formula	system	method	remark	result
amorphous InGaZnO4 with 6.9 OH groups/nm²	N atom (in C5H14NOSn; bonded to 2 C and Sn, and to Ga of the surface) of the adsorbed product of the step O-Sn(iPr)(NMe2)2* + H2O → O-Sn(iPr)(NMe2)(OH)* + HNMe2 (earlier: Sn(iPr)(NMe2)3 binds at O-H and loses NMe2 as HNMe2), adsorbate coverage of 0.86 per nm²	r2SCAN+rVV10	one small patch, and a learned potential made the glass; the surface is metastable, as it has a lower form; the product may have lower forms	length of the N–C bond 1.48 Å; length of the N–Sn bond 2.23 Å; N(adsorbate)-Ga(surface) bond distance 1.98 Å; Δz above the uppermost heavy atom of the adsorbate-free surface 0.7 Å
clean (100)-oriented TiN surface	N atom (in C4H12HfN2; bonded to 2 C and Hf, and to Ti of the surface) of the adsorbed product of the step Hf(NMe2)3* → Hf(NMe2)2* + NMe2* (earlier: Hf(NMe2)4 dissociates at its bond to NMe2), adsorbate coverage of 0.86 per nm²	r2SCAN+rVV10	the program warned about the relaxation's electronic state; the product may have lower forms	length of the N–C bond 1.46 Å; length of the N–Hf bond 2.14 Å; N(adsorbate)-Ti(surface) bond distance 2.32 Å; Δz above the uppermost heavy atom of the adsorbate-free surface 2.3 Å